First-principles data

Within transition-state theory on optB88-vdW//r2SCAN+rVV10, pyrrole adsorbed on OH-terminated amorphous SiO₂ (4.1 OH nm⁻²) (cell footprint 1.45 nm², gas pressure set to 10 Pa) (remark: not checked against measurements; one patch of a glass that a learned potential made; the reference surface relaxed to a lower form; the slab has a lower form) is found to have a log10 of the equilibrium fractional coverage by the intact molecule at 250 °C, ignoring reactions of -2.9.

Within transition-state theory on HSE06-D3(BJ)//r2SCAN+rVV10, MoCl5 adsorbed on a full inhibitor layer of benzenethiol (bound by PhSH + NH2* → C6H5S* + NH3; 3.4 per nm²), less one molecule per cell, on a-Si₃N₄ surface bearing 4.3 NH₂ groups and 4.3 NH groups per nm² (cell footprint 1.16 nm², gas pressure set to 10 Pa) (remark: not checked against measurements; one patch of a glass that a learned potential made; the slab has a lower form; with estimated vibrations) is found to have a log10 of the equilibrium fractional coverage by the intact molecule at 400 °C, ignoring reactions of -4.5.

Within transition-state theory on optB88-vdW//r2SCAN+rVV10, tricarbonyl(trimethylenemethane)ruthenium adsorbed on a full inhibitor layer of trimethoxy(propyl)silane (bound by Si(nPr)(OMe)3 + H* → SiC5H13O2* + CH4O; 2.5 per nm²) on OH-terminated amorphous HfO₂ (6.7 OH nm⁻²) (cell footprint 1.19 nm², gas pressure set to 10 Pa) (remark: not checked against measurements; one patch of a glass that a learned potential made; with estimated vibrations) is found to have a log10 of the equilibrium fractional coverage by the intact molecule at 250 °C, ignoring reactions of -8.0.

(benzene)(1,3-cyclohexadiene)ruthenium adsorbed on a full inhibitor layer of bis(dimethylamino)dimethylsilane (bound by SiMe2(NMe2)2 → SiC6H17N2* + ½ H2; 1.9 per nm²) on clean Ru(0001) (cell footprint 1.57 nm², gas pressure set to 10 Pa) was studied in transition-state theory on optB88-vdW//r2SCAN+rVV10 (remark: not checked against measurements; with estimated vibrations), where its log10 of the equilibrium fractional coverage by the intact molecule at 250 °C, ignoring reactions equals -6.2.